DFT results

trigonal Ta2TiSiC4 (space group No. 156), +1% (10-10) biaxial strain by DFT (PBEsol) → density of states within about 0.2 eV of the Fermi level 0.475 states/eV per atom, energy relative to the unstrained cell 2.245 meV/atom, mean in-plane stress, positive in tension 2.755 GPa
C20H17N3O3 (space group P1), at 1 GPa by rVV10 → longest distance from C to its first shell of neighbours 1.507 Å, change in volume -5.815 %
orthorhombic RbNa2Bi (space group No. 59) by DFT (r2SCAN) (remark: without LO-TO splitting) → highest zone-center phonon frequency 186 cm-1
rhombohedral NaLuTe2 (space group No. 166) by DFT (PBEsol) → elastic constant C33 47.23 GPa, elastic constant C44 19.51 GPa, Poisson's ratio (Hill average) 0.242, longitudinal speed of sound in a polycrystal 3.097 km/s, transverse speed of sound in a polycrystal 1.807 km/s, elastic Debye temperature 192.7 K
CrGa12 (space group Im-3) by DFT (PBEsol) → volume 16 Å³/atom
orthorhombic ordered SnSe0.5Te0.5 (space group No. 31), fixed Ge2SeTe cell by r2SCAN+rVV10 → density of states within about 0.2 eV of the Fermi level 0.050 states/eV per atom
Mg3Cu3As4 (space group P-43m) by PET-OMat-S (machine-learned potential) → shear modulus (Hill average) 16.90 GPa, Young's modulus (Hill average) 46.58 GPa, elastic constant C11 86.48 GPa, elastic constant C12 52.57 GPa, elastic constant C44 16.86 GPa, Poisson's ratio (Hill average) 0.379
trigonal ordered HfSb0.5As0.25P0.25 (space group No. 164) by DFT (PBEsol) → bulk modulus 127 GPa
triclinic SnC2N2Se2 (space group No. 2), external pressure of 2 GPa by MS1 (remark: doubtful) → mean electron effective mass 1.38 m_e
monoclinic MgAg2MnO4 (space group No. 10) by hybrid DFT (HSE06) → calculated band gap 1.5 eV
tetragonal Nb5Mo3 (space group No. 123) by PET-OMat-S (machine-learned potential) → shear modulus (Hill average) 45.53 GPa, Young's modulus (Hill average) 126.9 GPa, elastic constant C11 313.1 GPa, elastic constant C12 143.4 GPa, elastic constant C13 142.2 GPa, elastic constant C33 300.9 GPa
tetragonal TiNi3 (space group No. 139) by DFT (r2SCAN) → formation energy -0.4 eV/atom; vs observed: TiNi3 (P63/mmc): formation enthalpy -140.16 kJ/mol, or -0.36317 eV/atom (298 K)
CsCaP (space group P4/nmm) by DFT (PBEsol) → bulk modulus 24 GPa
Cs2RbCoO6 (space group Fm-3m) by DFT (PBEsol) → volume 19 Å³/atom
orthorhombic La2Pt3Cd3 (space group No. 38) by optB88-vdW → volume 23 Å³/atom
tetragonal Ru5Pt4 (space group No. 139), uniaxial strain ε = +1% along [110] by hybrid DFT (HSE06) → density of states within about 0.2 eV of the Fermi level 0.569 states/eV per atom, energy relative to the unstrained cell 1.738 meV/atom, uniaxial stress, positive in tension 4.018 GPa
monoclinic Pd2In (space group No. 12) by r2SCAN+SOC → volume 16 Å³/atom
tetragonal SrMnSi (space group No. 129) by DFT (PBEsol) → lowest optical phonon at the zone centre (negative if imaginary) 88.27 cm⁻¹
monoclinic SrCaSnPbTe4 (space group No. 10) by DFT (PBEsol) → calculated band gap 1.1 eV
trigonal ordered In0.25Al0.75As0.5P0.5 (space group No. 156), uniaxially strained by -1.5% along [11-20], zero transverse strain by DFT (r2SCAN) → mean electron effective mass 0.38 m_e
cubic V6AlSn (space group No. 200) by HISS → calculated band gap 0.0 eV
monoclinic Ta6FeC3S6 (space group No. 12) by DFT (PBEsol) → density 10.09 g/cm³, mean distance to the nearest neighbour 2.231 Å, lattice constant a 5.646 Å, lattice constant b 9.772 Å, lattice constant c 8.387 Å, β of the conventional cell 103.1 °
cubic ordered SrZr0.5Hf0.5O3 (space group No. 225), fixed Sr2ZrTiO6 cell by DFT (PBEsol) (remark: doubtful) → hole mass (harmonic mean over directions) 1.261 m_e
orthorhombic Mn3Co3Al5Ge (space group No. 35) by DFT (r2SCAN) → calculated band gap 0.0 eV
cubic Co2AlGe (space group No. 225) by DFT-LDA → density of states within about 0.2 eV of the Fermi level 0.577 states/eV per atom, mean Fermi velocity 3.563 10⁵ m/s, spin polarisation near the Fermi level 7.36 %, largest spin moment on one atom 0.530 μB
tetragonal Mn5Fe4Pd (space group No. 123) by optPBE-vdW → formation energy 0.1 eV/atom
monoclinic AsS2 (space group No. 5) by HSE06+D3 → lattice constant a 14.15 Å, lattice constant b 4.239 Å, lattice constant c 11.70 Å, density 3.097 g/cm³, mean distance to the nearest neighbour 2.172 Å, β of the conventional cell 121.8 °
2H-AgAlO2, +4.5% shear, axes [0001] and [11-20] by SOGGA11 (remark: doubtful) → hole mass (harmonic mean over directions) 7.170 m_e
triclinic C22H24S2 (space group No. 2), external pressure of 3 GPa by r2SCAN+D3(BJ) → mean electron effective mass 4.11 m_e
tetragonal BaPbO2 (space group No. 123) by MACE-MPA-0 (machine-learned potential) → lowest optical phonon at the zone centre (negative if imaginary) -260.6 cm⁻¹
trigonal TiNb3S4Se4 (space group No. 156) by HISS → largest spin moment on one atom 0.654 μB
K2Li2HfS4 (space group C2/m), +3.38% shear strain between [010] and [001] by DFT (r2SCAN) (remark: doubtful) → hole mass (harmonic mean over directions) 0.772 m_e